r²SCAN predicts that Pd₇Pt₂ [P6̄2m] has a density of states within about 0.2 eV of the Fermi level of 1.944 states/eV per atom. GGA-PBEsol gives Hf2PdNi3Al2 [P3m1] a density of states within about 0.2 eV of the Fermi level of 0.603 states/eV per atom, a shear modulus (Hill average) of 66.75 GPa, a Young's modulus (Hill average) of 176.9 GPa, an elastic constant C11 of 263.8 GPa, an elastic constant C12 of 129.1 GPa and an elastic constant C13 of 116.1 GPa. LDA predicts that the (100) surface of V₅Ti [Cmmm] (t_film = 8.6 Å) has a density of states within about 0.2 eV of the Fermi level of 1.678 states/eV per atom. r2SCAN+SOC gives the (101) surface of CuNb₂ [I4/mcm] (t_film = 3.8 Å) a density of states within about 0.2 eV of the Fermi level of 0.963 states/eV per atom.